First-principles data

GaN, F_N-P_N pair, charge +2, Cs symmetry, local vibrational mode: the 2nd highest of 4, in a phonon gap
functional: r2SCAN meta-GGA
remark: its lab check passed, but had no case like this; less sure, as it changed much in a smaller cell
harmonic wavenumber: 503 cm-1
harmonic wavenumber (¹⁵N in place of ¹⁴N at a nearby N): 497 cm-1

α-cristobalite SiO₂(101) surface with 4.9 single silanol groups per nm², band of the bend of OH bonded to Si (mixed with the Si-O stretch of OH bonded to Si; motion of the slab's own bonds; the 2nd highest in wavenumber of 3 such; one mode per cell) at the reacting site before the step B-O-H* + HfCl4 → B-O-HfCl3* + HCl (earlier: BCl3 binds at O-H and loses Cl as HCl, then H2O replaces the grafted group's Cl with OH, releasing HCl (twice)), 1.6 nm² per periodic cell
functional: rev-vdW-DF2
remark: such values missed their lab check in r2SCAN+rVV10
harmonic wavenumber: 932 cm-1

hydroxylated α-Al2O3(0001), with 15.3 bridging OH per nm², band of the O-H stretch of hydrogen-bonded OH bonded to two Al (the higher in wavenumber of 2 such; one mode per cell) at the reacting site before the step O-SiMe3* + AlMe3 → O-AlMe2* + SiMe4 (earlier: SiMe3(NMe2) binds at O-H and loses NMe2 as HNMe2), 1.4 nm² cell
functional: r2SCAN+rVV10
remark: such values missed their lab check in r2SCAN+rVV10
harmonic wavenumber: 3861 cm-1
harmonic wavenumber with D in place of H: 2809 cm-1

hydroxylated m-HfO₂(1̄11) with 2.3 terminal and 2.3 bridging OH groups per nm², band of the O-H stretch of hydrogen-bonded OH bonded to two Hf (one mode per cell) at the reacting site before the step OH* + MeSO3H → O3SMe* + H2O, 1.3 nm² per periodic cell
functional: rev-vdW-DF2
remark: such values missed their lab check in r2SCAN+rVV10
harmonic wavenumber: 2949 cm-1

clean Mo(110), gain peak (mostly the up-and-down vibration of H bonded to three Mo) in the infrared difference spectrum (after less before, reacting groups only, field normal to the surface, 20 cm-1 line width) of the step Me* → CH2* + H* (earlier: Me is adsorbed alone), 1.1 nm² per periodic cell
functional: r2SCAN+rVV10
remark: such values missed their lab check in r2SCAN+rVV10; the product may have lower forms
harmonic wavenumber: 1224 cm-1

β-Si3N4(10-10) with 4.5 NH2 and 4.5 NH per nm², band of the wag of NH2 bonded to Si (one mode per cell) at the reacting site after the step N-H* + SiMe3(NMe2) → N-SiMe3* + HNMe2, 1.3 nm² cell
functional: DFT (PBEsol)
remark: such values missed their lab check in r2SCAN+rVV10; the product may have lower forms; less sure, as it couples to atoms that were held
harmonic wavenumber: 714 cm-1

otherwise H-covered Si(110), loss peak (mostly the symmetric C-H stretch of CH3 bonded to Ge) in the infrared difference spectrum (after less before, reacting groups only, field normal to the surface, 20 cm-1 line width) of the step CH3* + H* → CH4(g) (at two bonded surface atoms (Ge-CH3 and Ge-H)), 1.3 nm² cell
functional: r2SCAN+rVV10
remark: the product may have lower forms
harmonic wavenumber: 3035 cm-1

clean Rh(111), band of the symmetric Rh-C stretch of C bonded to O and three Rh (mixed with the skeletal bend at Rh bonded to C and 9 Rh; motion of the slab's own bonds; one mode per cell) at the reacting site after the step CoCp(CO)2 → Co(C5H5)(CO)* + CO*, 1.0 nm² per periodic cell
functional: r2SCAN+rVV10
remark: such values missed their lab check in r2SCAN+rVV10; the product may have lower forms
harmonic wavenumber: 391 cm-1
harmonic wavenumber with D in place of H: 391 cm-1